Calculated properties

| compound | space group | method | E_form [eV atom⁻¹] |
|---|---|---|---|
| Cs₂Au₃Hg | Pmma, No. 51 | r2SCAN+rVV10 | -0.26 |